Computed values

RuAl [Pm-3m], randomly placed Ag atoms on Ru sites, 2.8 per 100 lattice sites, or 6% of the Ru sites
functional: LDA on PBEsol geometries
density of states at the Fermi level: 0.74 states/(eV atom)

TaP [#109], free-standing [100] NW (diameter 2.05 nm), 70 atoms/cell, cell formula Ta35P35
functional: PBEsol on rescaled r2SCAN geometries
remark: partly reconstructed from the ideal cut
density of states at the Fermi level: 0.500 states/(eV atom)